SnF2 (P41212), +0.8% uniaxial strain along [100] | PET-OMat-S (machine-learned potential) | strain-induced change in total energy 0.025 meV per atom | uniaxial stress σ (positive in tension) 0.065 GPa
orthorhombic NbSi<sub>4</sub>Ti (Amm2, orthorhombic), -3% uniaxial strain along [001] | PET-OMat-S (machine-learned potential) | strain-induced change in total energy 7.483 meV per atom | uniaxial stress σ (positive in tension) -5.566 GPa
InGaSe2 (R3m), +2% biaxial strain in the (0001) plane, other dimensions held | PET-MAD-S 1.6+D3(BJ) (machine-learned potential) | strain-induced change in total energy 6.916 meV per atom | average in-plane stress (tensile positive) 1.926 GPa
GeSiO4 (Cmmm), +1% biaxial strain in the (100) plane | PET-OMAD-S (machine-learned potential) | strain-induced change in total energy 3.540 meV per atom | average in-plane stress (tensile positive) 6.372 GPa
HfS<sub>4</sub>Zr, two-dimensional crystal, +3.6% uniaxial strain along a shortest lattice vector | GGA-PBE | strain-induced change in total energy 10.96 meV per atom | σ<sub>2D</sub> (uniaxial, tensile positive) 2.446 N/m
ZrSiO4 (F-43m), -1.5% biaxial strain in the (110) plane | LDA | strain-induced change in total energy 3.282 meV per atom | average in-plane stress (tensile positive) -1.499 GPa
YTaO4 (C2/m), -3% uniaxial strain along [100], other dimensions held | PET-OMAD-S (machine-learned potential) | strain-induced change in total energy 10.48 meV per atom | uniaxial stress σ (positive in tension) -7.544 GPa
monoclinic O<sub>8</sub>Ta<sub>3</sub>V (P2/m, monoclinic), +2% biaxial strain in the (001) plane, other dimensions held | GGA-PBE (remark: doubtful) | strain-induced change in total energy 11.47 meV per atom
trigonal MgSe<sub>4</sub>Zn<sub>3</sub> (P3m1, trigonal), +4.5% biaxial strain in the (0001) plane, other dimensions held | GGA-PBE | strain-induced change in total energy 32.31 meV per atom | average in-plane stress (tensile positive) 4.670 GPa
WIr3O8 (R-3), +2.4% biaxial strain in the (0001) plane, other dimensions held | PET-OMAD-S (machine-learned potential) | strain-induced change in total energy 21.69 meV per atom | average in-plane stress (tensile positive) 14.20 GPa
chalcopyrite CuGaSe2 (I-42d), +1% biaxial strain in the (001) plane | MACE-MPA-0 (machine-learned potential) | strain-induced change in total energy 0.958 meV per atom | average in-plane stress (tensile positive) 0.670 GPa
orthorhombic VWZr (Imma, orthorhombic), +1.2% biaxial strain in the (010) plane | PET-OMAD-S (machine-learned potential) | strain-induced change in total energy 2.914 meV per atom | average in-plane stress (tensile positive) 2.109 GPa
tetragonal O<sub>3</sub>PbTi, +2% biaxial strain in the (001) plane | PET-OMat-S (machine-learned potential) (remark: doubtful: it relaxed to a cell whose proportions differ from the given one's by over 8%) | strain-induced change in total energy 5.206 meV per atom | average in-plane stress (tensile positive) 2.721 GPa
monoclinic AlN<sub>6</sub>Sc<sub>5</sub> (C2/m, monoclinic), -2% biaxial strain in the (001) plane | GGA-PBE | strain-induced change in total energy 13.95 meV per atom | average in-plane stress (tensile positive) -10.16 GPa
MoS<sub>3</sub>SeW, two-dimensional crystal, +1.6% uniaxial strain in its plane, at right angles to a shortest lattice vector | Stillinger-Weber (force field) | strain-induced change in total energy 2.478 meV per atom | σ<sub>2D</sub> (uniaxial, tensile positive) 1.695 N/m
monoclinic Hf<sub>2</sub>S<sub>7</sub>SeSn<sub>2</sub> (Cm, monoclinic), +3% uniaxial strain along [001] | r²SCAN | strain-induced change in total energy 4.188 meV per atom | uniaxial stress σ (positive in tension) 1.895 GPa
tetragonal Ca<sub>4</sub>OPSb (I4mm, tetragonal), +1.6% biaxial strain in the (001) plane | SevenNet-l3i5 (machine-learned potential) | strain-induced change in total energy 4.585 meV per atom | average in-plane stress (tensile positive) 1.826 GPa
BaSrTi2O6 (Cm), -1.6% biaxial strain in the (010) plane | rigid-ion Morse (force field) (remark: doubtful) | strain-induced change in total energy 7.177 meV per atom | average in-plane stress (tensile positive) -5.925 GPa
3R-GaSe, +1.5% biaxial strain in the (0001) plane | PBE+D3(BJ) | strain-induced change in total energy 3.334 meV per atom | average in-plane stress (tensile positive) 1.535 GPa
monoclinic HfS<sub>8</sub>SnZr<sub>2</sub> (C2/m, monoclinic), +1.5% biaxial strain in the (001) plane | GGA-PBE | strain-induced change in total energy 2.561 meV per atom | average in-plane stress (tensile positive) 1.292 GPa
rhombohedral Co<sub>3</sub>SeSn<sub>2</sub>Te (R3m, rhombohedral), -3% biaxial strain in the (10-10) plane | PET-OMat-S (machine-learned potential) | strain-induced change in total energy 16.88 meV per atom | average in-plane stress (tensile positive) -5.346 GPa
Se3Cl2 (P21/c), -1.2% uniaxial strain along [100] | r2SCAN+D3(BJ) | strain-induced change in total energy 0.395 meV per atom | uniaxial stress σ (positive in tension) -0.303 GPa
orthorhombic Ag<sub>2</sub>S (Cmcm, orthorhombic), +1.2% biaxial strain in the (100) plane | GGA-PBE | strain-induced change in total energy 0.814 meV per atom | average in-plane stress (tensile positive) 0.437 GPa
GaAlSb2 (Pmc21), +3.6% shear strain between [100] and [010] | MACE-MPA-0 (machine-learned potential) | strain-induced change in total energy 2.961 meV per atom | shear stress τ 0.880 GPa
orthorhombic AgAl<sub>4</sub>Ni<sub>3</sub> (Cmmm, orthorhombic), -0.75% biaxial strain in the (001) plane | GGA-PBEsol (remark: doubtful) | strain-induced change in total energy 0.983 meV per atom
wurtzite CdSe, +2.25% shear strain between [11-20] and [1-100] | LDA | strain-induced change in total energy 0.662 meV per atom | shear stress τ 0.347 GPa
rock-salt TiN (Fm-3m), +1.6% uniaxial strain along [111], other dimensions held | GFN1-xTB (tight binding) | strain-induced change in total energy 2.967 meV per atom | uniaxial stress σ (positive in tension) 5.757 GPa
orthorhombic Ni<sub>2</sub>Pt (Immm, orthorhombic), -3% uniaxial strain along [100], other dimensions held | MEAM (force field) | strain-induced change in total energy 14.10 meV per atom | uniaxial stress σ (positive in tension) -12.98 GPa
HfSnSi2O8 (I-4m2), +1.5% shear strain between [100] and [001] | SevenNet-0 (machine-learned potential) | strain-induced change in total energy 0.650 meV per atom | shear stress τ 1.253 GPa
trigonal CdO<sub>2</sub>Zn (P3m1, trigonal), -1.5% biaxial strain in the (0001) plane | LDA | strain-induced change in total energy 2.928 meV per atom | average in-plane stress (tensile positive) -2.395 GPa
ZnSnO3 (C2/m), +1.5% uniaxial strain along [001] | MACE-MPA-0 (machine-learned potential) | strain-induced change in total energy 0.970 meV per atom | uniaxial stress σ (positive in tension) 1.642 GPa
triclinic YLaSiGeO7 (No. 1), under biaxial strain of +1.2% in the (010) plane | GGA-PBEsol | strain-induced change in total energy 2.132 meV per atom | average in-plane stress (tensile positive) 2.000 GPa